| Compound | System | Method | Remark | Bader charge of Mo (ground state) [e] | Bader charge of Mo (with the core hole, counting its charge) [e] | Range of the initial-state Mo 3d5/2 shifts over the like atoms (highest less lowest) [eV] |
|---|---|---|---|---|---|---|
| clean (110) surface of molybdenum | surface Mo atom (bonded to 10 Mo, and to N of the adsorbate; 0.1 Å above the adsorbate-free surface's top heavy atom; one of 2 alike) beside intact adsorbed SiMe2(NMe2)2, adsorbed at a surface density of 0.89 × 10¹⁴ per cm² | r²SCAN on r²SCAN+rVV10 geometries | at best metastable, as a reacted form is lower | 0.15 | -0.29 | 0.05 |